First-principles data

rev-vdW-DF2 gives C2 adsorbed on Mo(111) a net QTAIM charge on the adsorbate of -1.67 e, a work function shift on adsorption at 1 adsorbate per 1.2 nm² of 0.07 eV and a highest harmonic vibrational frequency of the adsorbate of 1119 cm^-1.
rev-vdW-DF2 gives CCHCCO adsorbed on Ru(10-11) a net QTAIM charge on the adsorbate of -1.04 e, a work function shift on adsorption at 1 adsorbate per 0.93 nm² of 0.25 eV and a highest harmonic vibrational frequency of the adsorbate of 3008 cm^-1.